Computed values

PBEsol+DMFT at 600 K with a fixed double counting, paramagnetic run on AlCo2S4 (Fd-3m), double counting: fixed, bands: pbesol, kelvin: 600 finished: paramagnetic DMFT band gap = 0.0 eV, mass enhancement m*/m from DFT+DMFT = 1.42, DMFT Sommerfeld coefficient per mole of formula units = 10.7 mJ/(mol K²), largest screened local moment along one axis from paramagnetic DMFT = 0.26 Bohr magnetons, maximum instantaneous local moment along a single axis (DMFT) = 1.31 Bohr magnetons
r2SCAN+DMFT at 300 K with a fixed double counting, paramagnetic run on Mo3VMgN6 (P-6c2), double counting: fixed, bands: r2scan, kelvin: 300 finished: paramagnetic DMFT band gap = 0.0 eV, largest screened local moment along one axis from paramagnetic DMFT = 0.83 Bohr magnetons, maximum instantaneous local moment along a single axis (DMFT) = 1.78 Bohr magnetons
r2SCAN+DMFT at 600 K with a fixed double counting, paramagnetic run on Pd2NiCa (P4/mmm), double counting: fixed, bands: r2scan, kelvin: 600 finished: paramagnetic DMFT band gap = 0.0 eV, largest screened local moment along one axis from paramagnetic DMFT = 0.41 Bohr magnetons, maximum instantaneous local moment along a single axis (DMFT) = 0.93 Bohr magnetons
r2SCAN+DMFT at 600 K with J = 1 eV and a fixed double counting, paramagnetic run on MnCoB2 (Pmc21), j: 1.0, double counting: fixed, bands: r2scan, kelvin: 600 finished: paramagnetic DMFT band gap = 0.0 eV, largest screened local moment along one axis from paramagnetic DMFT = 1.55 Bohr magnetons, maximum instantaneous local moment along a single axis (DMFT) = 2.45 Bohr magnetons
r2SCAN+DMFT at 600 K with U = 7 eV and a fixed double counting, paramagnetic run on AgPd6Ni2 (I4/mmm), u: 7.0, double counting: fixed, bands: r2scan, kelvin: 600 finished: paramagnetic DMFT band gap = 0.0 eV, largest screened local moment along one axis from paramagnetic DMFT = 0.70 Bohr magnetons, maximum instantaneous local moment along a single axis (DMFT) = 1.07 Bohr magnetons
PBEsol+DMFT at 600 K with a fixed double counting, paramagnetic run on Pd5Ge (C2/m) finished: paramagnetic DMFT band gap = 0.0 eV, mass enhancement m*/m from DFT+DMFT = 1.06, DMFT Sommerfeld coefficient per mole of formula units = 6.0 mJ/(mol K²), maximum instantaneous local moment along a single axis (DMFT) = 0.69 Bohr magnetons, largest screened local moment along one axis from paramagnetic DMFT = 0.02 Bohr magnetons
PBEsol+DMFT at 600 K with a fixed double counting, paramagnetic run on Ni2Pd3 (I4/mmm), double counting: fixed, bands: pbesol, kelvin: 600 finished: paramagnetic DMFT band gap = 0.0 eV, mass enhancement m*/m from DFT+DMFT = 2.07, DMFT Sommerfeld coefficient per mole of formula units = 67.6 mJ/(mol K²), largest screened local moment along one axis from paramagnetic DMFT = 0.62 Bohr magnetons, maximum instantaneous local moment along a single axis (DMFT) = 1.08 Bohr magnetons
PBEsol+DMFT at 600 K with a fixed double counting, paramagnetic run on Fe2MnTi3C (Fd-3m), double counting: fixed, bands: pbesol, kelvin: 600 finished: paramagnetic DMFT band gap = 0.0 eV, mass enhancement m*/m from DFT+DMFT = 1.78, DMFT Sommerfeld coefficient per mole of formula units = 50.8 mJ/(mol K²), largest screened local moment along one axis from paramagnetic DMFT = 1.06 Bohr magnetons, maximum instantaneous local moment along a single axis (DMFT) = 2.30 Bohr magnetons